compound, space group, system, method, remark, substitution energy E_sub [eV]
CrNbPt6, "P4/mmm, no. 123", "Fe_{Cr}, 1 in 4", hybrid DFT (HSE06), doubtful: it includes the strain energy of another functional's geometry, -0.08
CoPt3, "Pm-3m, no. 221", "Pd_{Pt}, 1 in 24", DFT-PBEsol, -, 0.10
LaMgSn2, "I-42m, no. 121", "Sr_{La} (12-fold site), 1 in 8", SevenNet-l3i5 (machine-learned potential), -, 0.56
ordered HfS0.5Se1.25Te0.25, "Pm, no. 6", "Bi_{Se} (site 4 of 5), 1 in 20", rVV10, -, 2.71
tetragonal aluminum, I4/mmm, "Bi substitutional, sublattice concentration 1/36", DFT (r2SCAN), -, 2.03
thortveitite-type In2Ge2O7, C2/m, "Pt substituting for In, 1 in 6", DFT-PBEsol, -, 4.53
BaCu2O2, "I4_1/amd, no. 141", "Hf_{Cu}, 1 in 12", r²SCAN+D3(BJ), -, 0.18
WRh3, P63/mmc, "Ta substituting for W, 1 in 6", r²SCAN+rVV10, -, -1.47
SiZnZr2, "C2, no. 5", "Mo_{Zr} (next to 3 Si and 4 Zn), 1 in 14", PET-OMat-S (machine-learned potential), -, 1.33
Sc4SiS3, I4/mmm, "Se substituting for S (site 1 of 2), 1 in 12", DFT (r2SCAN), -, 0.62
B11 AgTi, "P4/nmm, no. 129", "Sn_{Ti}, 1 in 16", PET-MAD-S 1.6 (machine-learned potential), -, -0.04
AuNi2Se3, "P-3m1, no. 164", "Ag_{Au}, 1 in 6", MACE-MPA-0 (machine-learned potential), -, -0.12
S2Ta, "R-3m, no. 166", "In_{Ta}, 1 in 8", DFT (LDA), doubtful: it includes the strain energy of another functional's geometry, 3.17
Ca3LaSr2Te6, "C2/m, no. 12", "K_{Sr}, 1 in 6", SG4, doubtful: it includes the strain energy of another functional's geometry, 0.98
Cl5Cs2Sc, "P4/mmm, no. 123", "Mg_{Sc}, 1 in 4", DFT (r2SCAN), -, 4.25
tetragonal BaO2, "I4/mmm, no. 139", "Hf_{Ba}, 1 in 16", DFT-PBEsol, "doubtful: the cells may differ in a second way, such as a distortion that only some of them made, so their differences needn't come from the stated change", -0.97
FeGa3, "P4_2/mnm, no. 136", "Be_{Ga} (2-fold site), 1 in 24", hybrid DFT (HSE06), doubtful: it includes the strain energy of another functional's geometry, 1.37
Ag2SbSnTe4, "P2/m, no. 10", "Pb_{Sb}, 1 in 4", SevenNet-0 (machine-learned potential), -, -0.56
Fe2Pd3Ni3, Pmmm, "Pt substituting for Ni (site 2 of 3), 1 in 12", DFT (r2SCAN), -, -0.30
ordered In0.375Ga0.625P0.875As0.125, "Pmm2, no. 25", "Zn_{Ga} (site 4 of 5), 1 in 10", DFT-PBEsol, -, 0.71
clinoenstatite-type GeMgO3, -, "Sn_{Ge}, 1 in 8", MACE-MPA-0 (machine-learned potential), -, 1.15
Sr2Pt3Ga4Sn, P-4m2, "Ca substituting for Sr, 1 in 8", DFT-PBEsol, -, 0.05
BRu, "P-6m2, no. 187", "vanadium substituting for ruthenium, 1 in 18", MS-PBEl, doubtful: it includes the strain energy of another functional's geometry, 0.78
AuNb2Ru2, "P4/mbm, no. 127", "Ni_{Au}, 1 in 6", hybrid DFT (HSE06), -, 0.82